1. La-doped rutile TiO2 with 2 La replacing Ti and 2 interstitial Li per 8 formula units, lowest-energy configuration found, zero stress, space group P1: r2SCAN+rVV10 (remark: not checked against measurements; the rutile cell is partly reconstructed; another form of the cell is lower in this method) normalised weight w_O at the valence band edge 0.96, fractional contribution of titanium to the conduction band edge 0.93, fractional contribution of oxygen to the conduction band edge 0.06